Calculated properties

* La1 Nb1 O4 [I4_1/a, No. 88]: r2SCAN with HSE06 band edges E_C − E_F at the n-type dopability limit 0.77 eV
* scheelite LuNbO4: r2SCAN with HSE06 band edges (remark: only lower bounds) E_C − E_F at the n-type dopability limit 0.57 eV